compound; symmetry; method; result
CuNiAuO4; Imma; r2SCAN+U; "quadrupole coupling size (Ni) 22.5 MHz; highest NQR line (Ni) 11.3 MHz"
ordered Hf₀.₅Ti₁.₅C; P3̄m1, #164; r2SCAN; "quadrupole coupling size (Ti) 9.51 MHz; highest NQR line (Ti) 2.02 MHz"
Na₂TiWO₆; P4mm, #99; r2SCAN; "quadrupole coupling size (Ti) 13.5 MHz; highest NQR line (Ti) 2.90 MHz; field gradient Vzz (W) 34.8 ×10²¹ V/m²; field gradient's asymmetry (W) 0.00"
CsRb₂TlCl₆; R3̄, #148; r2SCAN+rVV10; "quadrupole coupling size (Rb) 7.73 MHz; highest NQR line (Rb) 3.86 MHz; field gradient Vzz (Tl) 0.194 ×10²¹ V/m²; field gradient's asymmetry (Tl) 0.00; field gradient Vzz (Cl) 12.9 ×10²¹ V/m²; field gradient's asymmetry (Cl) 0.08"
SrZnIrO₅; C2/c, #15; r2SCAN; "quadrupole coupling size (Zn) 11.7 MHz; highest NQR line (Zn) 3.49 MHz"
Ba₄Sr₅Ca₄; I4/m, #87; r2SCAN; "quadrupole coupling size (Ca) 0.422 MHz; highest NQR line (Ca) 0.090 MHz"
Mg₃BiSb; P3m1, #156; r2SCAN+rVV10; "quadrupole coupling size (Sb) 27.8 MHz; highest NQR line (Sb) 8.33 MHz"
(C6H4O2)(C6I2F4); P-1; r2SCAN+rVV10; "quadrupole coupling size (I) 2122 MHz; highest NQR line (I) 636 MHz"
ordered Hf₀.₅Zr₄.₅Al; P4/mmm, #123; r2SCAN; "quadrupole coupling size (Al) 1.22 MHz; highest NQR line (Al) 0.367 MHz"
NaLaPd2In4; Amm2; r2SCAN; "quadrupole coupling size (La) 37.2 MHz; highest NQR line (La) 7.85 MHz"
Sr₆Sb₂AsSe; P2₁/c, #14; r2SCAN+rVV10; "quadrupole coupling size (As) 42.2 MHz; highest NQR line (As) 24.3 MHz; field gradient Vzz (Se) -4.76 ×10²¹ V/m²; field gradient's asymmetry (Se) 0.80"
RbCuHg2I6; P1; r2SCAN+rVV10; "quadrupole coupling size (Cu) 9.65 MHz; highest NQR line (Cu) 5.16 MHz"